First-principles data

Q: What does transition-state theory on r²SCAN+rVV10 give for RuO4 adsorbed on a full inhibitor layer of hexafluoroacetylacetone (enol) (bound by Hhfac → C5HO2F6* + ½ H2; 2.7 per nm²) on clean Cu(111) (surface cell area 1.48 nm², p = 10 Pa) (remark: not checked against measurements; the inhibitors move aside, over an unknown barrier; with estimated vibrations)?
A: The log10(equilibrium coverage) of the molecularly adsorbed species at 250 °C, as a fraction of sites and with reactions neglected is 0.0.

Q: What does r²SCAN give for BaCu6As2 in P4/mmm?
A: The lattice parameter a is 4.155 Å and the cell parameter along the c axis is 8.809 Å.

Q: What does r²SCAN give for interstitial B at the Σ9 (221)[1-10] symmetric tilt grain boundary in CsCl-type NiAl (areal solute density 1/0.74 nm⁻²) (remark: not checked against measurements)?
A: The E_seg at the most stable site, relative to a bulk NiAl interstitial site (negative = bound) is -1.97 eV.

Q: What does rev-vdW-DF2 give for the band of the O-H stretch of OH bonded to two Hf (one mode per cell) at the reacting site before the step O-H* + O-HfCl3* → (O)2HfCl2* + HCl (earlier: HfCl4 binds at O-H and loses Cl as HCl) on hydroxylated (-111) surface of monoclinic HfO2 with 2.3 terminal OH/nm² and 2.3 bridging OH/nm² (computational cell 1.3 nm² in area) (remark: not checked against measurements)?
A: The IR band intensity per simulation cell (electric field along the surface normal) is 1.1 km/mol.

Task: estimate the RPBE result for fcc Rh Σ3(112)[1-10] symmetrical tilt grain boundary with H solute (areal solute density 1/0.71 nm⁻²) (remark: the same calculation in r2SCAN missed its lab check).
Answer: impurity segregation energy at the preferred site with respect to an interstitial position in bulk Rh (negative = exothermic) -0.22 eV

Q: What does r²SCAN with semicore states give for an O atom (bonded to 2 In and 1 Zn at 1.93 to 2.09 Å) in amorphous oxide of In and Zn in the atomic ratio 5:1 (quenched sample no. 2, free of defects) (remark: such values missed their lab check; a learned potential made the glass)?
A: The C_Q (e²qQ/h) of ¹⁷O is 4.75 MHz.

Q: What does r²SCAN give for an O atom (bonded to 1 In and 3 Zn; 2.63 Å from the defect) at an O vacancy (charge 0; the missing O was bonded to 1 In and 3 Zn; nearest metals In at 1.3 Å, Zn at 1.7 Å, Zn at 2.4 Å, Zn at 2.6 Å and Zn at 3.5 Å) in amorphous oxide of In and Zn in the atomic ratio 1:2 (remark: not checked against measurements; a learned potential made the glass; with the core hole its sign may differ)?
A: The initial-state contribution to the O 1s binding energy shift from the average over O atoms in the defect-free film is 0.36 eV and the initial-state O 1s core-level shift (CLS) from the same atom's binding energy in the pristine structure is 0.29 eV.

Task: estimate the HSE06 (relaxed in HSE06) result for hydrogen interstitial (H_i) in a-In-Ga-Zn-O with In:Ga:Zn = 2:2:1 (mean over samples) (remark: a learned potential made the glass; not checked against measurements; the RPA puts such levels lower in energy).
Answer: E_c − E(+1/-1) between the ground-state sites of the two charge states (q = -1: hydride only) -0.79 eV

Task: estimate the PBEsol on HSE06 geometries result for a Cu atom occupying a Zn lattice site in wurtzite zinc oxide in P63mc (charge +1, spin 1, about C1 symmetry, nucleus: Zn with 4 O at 1.95 to 2.04 Å, 3.21 Å from the atom with the most spin, mean of 3 alike) (remark: the isotropic part lacks core polarization).
Answer: isotropic hyperfine coupling constant of ⁶⁷Zn -2.72 MHz and axial component (A∥ − A_iso)/2 of the ⁶⁷Zn hyperfine tensor -0.51 MHz

Task: estimate the a collision-limit estimate on r²SCAN-D4//PBE0-D3(BJ) result for the gas-phase reaction B(tBu)3 → B(tBu)2 + tBu (remark: not checked against measurements).
Answer: common logarithm of an upper bound on the high-pressure-limit rate constant in s⁻¹ at 200 °C -6.9, common logarithm of an upper bound on the high-pressure-limit rate constant in s⁻¹ at 300 °C -1.9 and common logarithm of an upper bound on the high-pressure-limit rate constant in s⁻¹ at 400 °C 1.7

Q: What does harmonic transition-state theory on rev-vdW-DF2 give for the reaction CN* → C* + N* on Co(0001) (remark: this method missed its lab check on barriers)?
A: The log10(k_f/s⁻¹) at 200 °C is -6.4, the log10(k_f/s⁻¹) at 300 °C is -3.0, the log10(k_f/s⁻¹) at 400 °C is -0.7 and the log10(k_rev/s⁻¹) at 300 °C, per site at unit coverages is -0.7.

Q: What does PBEsol ΔSCF on r²SCAN+rVV10 geometries give for a Si atom (bonded to 4 O) of gaseous tetramethoxysilane (Si(OMe)4) (in the isolated-molecule limit)?
A: The E_B(Si 2p3/2) (E_vac = 0, calibrated to one experimental line) is 107.60 eV and the Si 2p3/2 core-level shift with respect to Si bound to 4 H atoms in gaseous SiH4 is 0.50 eV.